The (100) surface of Ni2Ge3O8 (C2/m) (14.1 Å film) was studied in r²SCAN, where its total magnetic moment per atom equals 0.3 Bohr magnetons per atom.

Within GGA-PBEsol, the (10-11) HfFe6Sn6 surface (#191) (8.1 Å thin film) (remark: not the ground state) is found to have a total magnetic moment per atom of 1.0 Bohr magnetons per atom.

Ti3Co3Pt2Al2 (#12) was studied in GGA-PBEsol, where its total magnetic moment per atom equals 0.2 Bohr magnetons per atom.

the (110) Pd5Ni surface (#123) (3.8 Å thin film) was studied in HISS, where its total magnetic moment per atom equals 0.5 Bohr magnetons per atom.

Within HSE, the (001) Mn6Co5Ni surface (#71) (6.0 Å thin film) is found to have a total magnetic moment per atom of 2.8 Bohr magnetons per atom.

the (100) Pd4Ni5 surface (#139) (7.8 Å thin film) was studied in GGA-PBEsol, where its total magnetic moment per atom equals 0.6 Bohr magnetons per atom.

Within r2SCAN+D3(BJ), the (010) Li3OsO4 surface (#12) (5.8 Å thin film) (remark: not the ground state) is found to have a total magnetic moment per atom of 0.2 Bohr magnetons per atom.

Fe5Ni7 (#12) was studied in WC, where its total magnetic moment per atom equals 1.5 Bohr magnetons per atom.

The (0001) surface of Ba3MnN3 (P63/m) (10.9 Å film) was studied in r2SCAN+rVV10, where its total magnetic moment per atom equals 0.1 Bohr magnetons per atom.

Ru2IrRhCo5Pt (Cm) was studied in TM, where its total magnetic moment per atom equals 0.8 Bohr magnetons per atom.

Within r2SCAN+rVV10, the (110) surface of Fe6CoPt2Ni (P4mm) (7.7 Å film) is found to have a total magnetic moment per atom of 2.2 Bohr magnetons per atom.

The (100) surface of ErPdAsP (P4/nmm) (5.8 Å film) was studied in GGA-PBEsol, where its total magnetic moment per atom equals 0.6 Bohr magnetons per atom.

the (11-20) FeCo2Ni surface (#160) (6.2 Å thin film) was studied in BLYP, where its total magnetic moment per atom equals 1.7 Bohr magnetons per atom.

Cu4CoSn2S7 (C2) was studied in HSE (remark: not the ground state), where its total magnetic moment per atom equals 0.2 Bohr magnetons per atom.

Within GGA-PBEsol, Co5NiB2 (#5) is found to have a total magnetic moment per atom of 0.7 Bohr magnetons per atom.

Within MVS, Fe5B2Ga (#140) is found to have a total magnetic moment per atom of 1.5 Bohr magnetons per atom.

Within GGA-PBEsol, a film, in (100) orientation, of YMnPdSi2 (thickness ≈ 8 Å, Re substituted for the outermost Mn) is found to have a total magnetic moment per atom of 0.1 Bohr magnetons per atom.

Within HSE, the (100) EuPdGe3 surface (#107) (8.9 Å thin film) is found to have a total magnetic moment per atom of 1.4 Bohr magnetons per atom.

Within HSE, the (110) full-Heusler MnPd2Sn surface (8.9 Å thin film) is found to have a total magnetic moment per atom of 1.2 Bohr magnetons per atom.

An ultrathin sheet of Hf2ZrV2Se10 (#12) (1-layer-thick film) was studied in r2SCAN+rVV10, where its total magnetic moment per atom equals 0.2 Bohr magnetons per atom.

CaCu3SiGe3O12 (#148) was studied in PBEsol+U, where its total magnetic moment per atom equals 0.1 Bohr magnetons per atom.

Within HSE06+D3(BJ), NbWV2S5Te3 (#6) (remark: doubtful: the run may have ended in a false, metastable or unconverged electronic or spin state) is found to have a total magnetic moment per atom of 0.2 Bohr magnetons per atom.

the (10-10) Ni5Al surface (#189) (3.7 Å thin film) was studied in r2SCAN+rVV10, where its total magnetic moment per atom equals 0.5 Bohr magnetons per atom.

Within GGA-PBEsol, a (111) film of K2VBr6 (about 12 Å thick (on the ordered crystal's own axes), with Rb for the outermost K) is found to have a total magnetic moment per atom of 0.1 Bohr magnetons per atom.